Simulation summary

Mg1 Ni1 Y2 (P4/mmm) by r2SCAN => product of resistivity and electron mean free path along the c direction 16.86 10⁻¹⁶ Ω m²